According to DFT (r2SCAN), CaSc₂Au₄Al (R3̄m) has an absorption of a small sphere in water (400 to 700 nm) of 22 μm²/μm³ and an absorption of a small sphere in water (700 to 1350 nm) of 4.6 μm²/μm³.
According to DFT (r2SCAN), NiPt (Cmcm) has an absorption of a small sphere in water (400 to 700 nm) of 13 μm²/μm³ and an absorption of a small sphere in water (700 to 1350 nm) of 3.6 μm²/μm³.
According to DFT (r2SCAN), La₃IrZn₃ (C2/m) has an absorption of a small sphere in water (400 to 700 nm) of 19 μm²/μm³ and an absorption of a small sphere in water (700 to 1350 nm) of 5.5 μm²/μm³.
At the DFT (r2SCAN) level, CaNiZn₁₁ (C2/m) shows an absorption of a small sphere in water (400 to 700 nm) of 12 μm²/μm³ and an absorption of a small sphere in water (700 to 1350 nm) of 3.5 μm²/μm³.